Computed values

The DFT code (rVV10) gives Mg ZIF with H at position 2 and F at 4 and 5 a static permittivity of 3.22, a density of 0.847 g/cm³ and a largest sphere that fits of 12.5 Å.
PBE-D4 predicts that Mg ZIF with CN at position 2 and H at 4 and 5 has a static permittivity of 2.75, a density of 0.811 g/cm³ and a largest sphere that fits of 10.3 Å.
PBE-D3 gives ITW SiO₂ (1 CF₂ linkages) a static permittivity of 3.47, a binding of H2O of 38.2 kJ/mol and a density of 1.92 g/cm³.
PBE perturbation theory for the electronic part and Born charges, with r²SCAN-D4 force constants predicts that chabazite-type SiGeO₄ with 0 bridging CH₂ groups has a static permittivity of 3.30.
PBE perturbation theory for the electronic part and Born charges, with r²SCAN-D4 force constants predicts that CAN-structured SiGeO₄ incorporating 12 μ-CF₂ groups has a static permittivity of 3.76.
PBE-D3 predicts that Mg-ZIF with F at the 2-, 4- and 5-positions of the linker has a static permittivity of 1.87, a density of 1.03 g/cm³ and a largest sphere that fits of 10.4 Å.
PBE-D4 predicts that Be zeolitic imidazolate framework (position 2: F, positions 4 and 5: H) has a static permittivity of 2.06, a density of 0.966 g/cm³ and a largest sphere that fits of 10.1 Å.
PBE-D3 gives Be zeolitic imidazolate framework (position 2: Cl, positions 4 and 5: N) a static permittivity of 2.08, a density of 1.14 g/cm³ and a largest sphere that fits of 8.92 Å.